DFT results

compound, case, method, remark, result
peroxide defect (q = +2) formed by hole self-trapping in amorphous Ga-Zn oxide with Ga:Zn = 1:5, "within a few Å of an O site at the valence band maximum, originally coordinated to four Zn atoms at 1.91, 1.92, 2.06 and 2.08 Å", DFT (r2SCAN), "a learned potential made the glass; not checked against measurements, and a related check on crystals missed; one site in one model; the holes would rather be in the valence band", (0/2+) CTL below the CBM 1.85 eV; (0/2+) CTL above the VBM -0.55 eV
Nb replacing Hf in the TiN(001)/m-HfO2(010)/TiN(001) stack with 3.7 additional O per square nanometre, "2.9 Å from the electrode's outermost atomic layer at interface 1, bonded to 6 O, 9.4×10¹³ cm⁻²", DFT (PBEsol), one site in one model; only its sign was checked against measurements, electron barrier shift (positive for an increase in effective work function) 0.01 eV